Calculations on the Li_i-Ca_Ga associate in GaN (charge +1, spin 1/2, about Cs symmetry, nucleus: Ga with 4 N at 1.91 to 2.00 Å, 2.0 Å from the atom with the most spin) with DD-PBE0 on HSE06 geometries yield a ⁶⁹Ga quadrupole coupling constant of 28.7 MHz and a Voronoi atomic spin population ρ of -0.004 electrons.